DFT results

We ran r2SCAN meta-GGA on weberite-type La$_{3}$TaO$_{7}$ and found that its electronic permittivity by r2SCAN is 4.48.
We ran DFT (PBEsol) on the (201) surface of tetragonal Ti$_{8}$CN$_{4}$ in #115 and found that its surface energy is 2.35 J/m².
When orthorhombic Rb$_{2}$Hg$_{3}$Se$_{4}$ in #72 is calculated with HSE06 hybrid DFT, the calculated least direct gap is 2.22 eV.
We ran r2SCAN+rVV10 on tetragonal ScGeO in #129 and found that its formation energy is -2.30 eV per atom.
When a neutral Si vacancy in Cr2SiO4 in Fddd is calculated with r2SCAN meta-GGA, the change of the net moment by a vacancy is 0.00 μB.
We ran HSE06+D3 on CdAlAsSe in Pca21 and found that its formation energy is -0.62 eV per atom.
We ran r2SCAN+rVV10 on orthorhombic Ba$_{2}$BiFeSe$_{5}$ in #62 and found that its net magnetic moment is 0.00 μB per atom.
We ran r2SCAN meta-GGA on the (010) surface of orthorhombic Ba$_{3}$AlO$_{5}$ in #62 and found that its surface energy is 0.59 J/m².
We ran r2SCAN meta-GGA on the (101) surface of PtCd in P4/mmm and found that its work function is 4.68 eV.
When the (001) surface of monoclinic Ti(CO$_{3}$)$_{2}$ in #14 is calculated with r2SCAN meta-GGA, the surface energy is 0.50 J/m².
When monoclinic GaSiO$_{3}$ in #15 is calculated with r2SCAN+rVV10, the electrons' distance to the next band at their edge is 0.98 eV, the holes' least distance to the next band, among the states near their edge is 0.09 eV, the hole mass in the lightest direction is 2.29 mₑ, the hole mass in the heaviest direction is 10.31 mₑ, the distance from the holes' edge to the other spin's is 0.00 eV and the holes' distance to the next band at their edge is 1.26 eV.
When Sc15In16ZrS48 in P1 is calculated with HSE06+D3, the calculated band gap is 0.79 eV.
We ran RPBE on the (001) surface of orthorhombic TiW$_{3}$ in #71 (remark: on the TiW side of (001), O next to Ti and W, H to Ti) and found that its barrier to splitting adsorbed H2O in RPBE is 0.23 eV and its transition-state energy for splitting H2O in RPBE is -0.07 eV.
We ran r2SCAN meta-GGA on interstitial B in inverse spinel MgGa2O4 in Imma (remark: may include the filling of a band) and found that its binding energy of one added B atom is -3.94 eV.
We ran G0W0 with spin-orbit coupling on monoclinic As$_{2}$TeSe$_{2}$ in #14 and found that its calculated band gap is 1.76 eV. In experiments on As2TeSe2 (amorphous), the optical gap is 1.01 eV (optical absorption edge).
When 1T-VSe$_{2}$ in #164 is calculated with r2SCAN+rVV10, the depth of a free layer's highest filled level below the vacuum's is 5.32 eV, the step in the vacuum level across a free layer is 0.00 eV, the calculated excess of a free layer's band gap over the crystal's is 0.00 eV, the net moment of a free layer is 10.7 μB per nm² and the exfoliation energy is 22.9 meV/Å².
When the (001) surface of monoclinic InGaTe in #11 is calculated with r2SCAN meta-GGA, the work function is 3.90 eV.
We ran r2SCAN meta-GGA on the (101) surface of tetragonal Zr$_{4}$PtGa in #97 and found that its surface energy is 1.75 J/m².
We ran r2SCAN meta-GGA on orthorhombic Au$_{2}$PbP$_{2}$ in #63 and found that its bulk modulus is 92 GPa.
We ran DD-r2SCANH with spin-orbit coupling on LiInS2 in Pna21 and found that its excess of the least direct gap over the band gap by DD-r2SCANH is 0.00 eV.
We ran r2SCAN meta-GGA on tetragonal TaMo$_{2}$O$_{6}$ in #136 and found that its formation energy is -2.38 eV per atom.
When La2W2O9 in P-1 is calculated with r2SCAN+rVV10, the formation energy is -3.08 eV per atom. Measurements on La2W2O9 (P-1) find a formation enthalpy of -3707 kJ/mol.
We ran r2SCAN meta-GGA on trigonal Zn$_{17}$VW$_{18}$N$_{36}$ in #164 and found that its largest atomic moment is 2.12 μB, its magnetisation is 0.00 T and its lead of parallel spins over the best other order is -1 meV per magnetic atom.
When orthorhombic ScPdSi in #62 is calculated with r2SCAN+rVV10, the net magnetic moment is 0.00 μB per atom.